DFT results

[DFT-r2SCAN] monoclinic GaRhLa3 (space group C2/m): nearest-neighbour La–Rh distance = 2.79 Å, NN Ga–Ga separation = 2.94 Å
[r2SCAN+U] monoclinic Sr2NiSe2O6Cl2 (space group P21/c): nearest-neighbour Se–O distance = 1.68 Å, nearest-neighbour Ni–O distance = 2.08 Å, nearest-neighbour Ni–Cl distance = 2.45 Å, nearest-neighbour Sr–O distance = 2.51 Å
[DFT-r2SCAN] trigonal ZnCu2Sc3 (space group P-3m1): nearest-neighbour Sc–Cu distance = 2.78 Å, nearest-neighbour Sc–Zn distance = 2.83 Å
[DFT-r2SCAN] rhombohedral KGaC2O6 (space group R-3): nearest-neighbour C–O distance = 1.28 Å, nearest-neighbour Ga–O distance = 1.97 Å, nearest-neighbour K–O distance = 2.70 Å
[r2SCAN+rVV10] monoclinic ThIn2PbTe4 (space group P2/m): nearest-neighbour Th–Te distance = 3.11 Å, nearest-neighbour Pb–Te distance = 3.26 Å, nearest-neighbour In–Te distance = 3.30 Å
[DFT-r2SCAN] triclinic Al2Au7Ag3 (space group P-1): nearest-neighbour Au–Al distance = 2.56 Å, nearest-neighbour Ag–Au distance = 2.85 Å
[r2SCAN+rVV10] orthorhombic ZnGdFrSe3 (space group Cmcm): nearest-neighbour Zn–Se distance = 2.43 Å, nearest-neighbour Gd–Se distance = 2.88 Å, nearest-neighbour Fr–Se distance = 3.68 Å
[DFT-r2SCAN] Ba2Rh12Si7 (space group P-6): nearest-neighbour Rh–Si distance = 2.31 Å, nearest-neighbour Ba–Rh distance = 3.14 Å
[DFT-r2SCAN] Sc3ZrO (space group Cm): nearest-neighbour Sc–O distance = 2.19 Å, nearest-neighbour Zr–O distance = 2.29 Å, NN Zr–Zr separation = 3.15 Å
[r2SCAN+rVV10] trigonal CdMgSrBr6 (space group P-31c): nearest-neighbour Mg–Br distance = 2.67 Å, nearest-neighbour Cd–Br distance = 2.77 Å, nearest-neighbour Sr–Br distance = 3.05 Å
[DFT-r2SCAN] rhombohedral ScY12C7 (space group R-3): nearest-neighbour Y–C distance = 2.40 Å, nearest-neighbour Sc–C distance = 2.56 Å
[DFT-r2SCAN] tetragonal AlAu3Ba2Ge4 (space group P-4m2): nearest-neighbour Au–Ge distance = 2.65 Å, nearest-neighbour Al–Ge distance = 2.70 Å, nearest-neighbour Ba–Ge distance = 3.47 Å